Simulation summary

crystal	symmetry	system	method	remark	ionization energy [eV]
orthorhombic In₃Al₂N₂P₃(010)	Imm2	thickness t = 7.7 Å	WC	-	4.68
TiS₂I₂	-	isolated sheet	optPBE-vdW	-	6.03
rhombohedral Ga₂Al₂NP₃(112̄0)	R3m	thickness t = 7.3 Å	hybrid DFT (HSE06)	-	5.99
tetragonal Rh₂WO₆(001)	P4₂/mnm	thickness t = 13.5 Å	r2SCAN+SOC	-	4.28
alpha-UO₃(101̄0)	P3̄m1	thickness t = 16.3 Å	N12-SX	-	8.34
trigonal YScCu₂O₄(112̄0)	P3̄m1	thickness t = 6.7 Å	r2SCAN+rVV10	-	4.18
monoclinic Ba₂SbSnP(100)	P2₁/m	thickness t = 22.1 Å	DFT (LDA)	-	2.80
trigonal Al₂GaB₃N₆(101̄0)	P31m	thickness t = 4.3 Å	DFT (PBEsol)	-	5.00
orthorhombic AuGaTe₂	Ibam	isolated sheet, layer count 2	SCAN	-	5.21
ordered WS₁.₄Se₀.₆	-	Te at the S position (site 3 of 7) in a sheet, substitution level 1/14	DFT (r2SCAN)	doubtful	5.65
tetragonal ordered Cd₀.₈Hg₀.₂Te(100)	I4̄m2	thickness t = 6.9 Å	DFT (PBEsol)	-	5.15
monoclinic ordered Mg₀.₂₅Zn₀.₇₅O(010)	P2₁/m	thickness t = 7.5 Å	DFT (PBEsol)	-	4.83
tetragonal Pb₄SSe₂Te(110)	P4/mmm	thickness t = 6.2 Å	DFT (PBEsol)	-	4.27
tetragonal In₂AlAsSb₂(100)	I4̄m2	thickness t = 6.6 Å	PBEsol+D3(BJ)	-	4.66
Na2SrO2	P-3m1	(11-20) surface, 11.2 Å film	DFT (r2SCAN)	-	3.67
Mg3ZnO4	P4/nmm	(100) surface, 4.5 Å film	hybrid DFT (HSE06)	-	4.83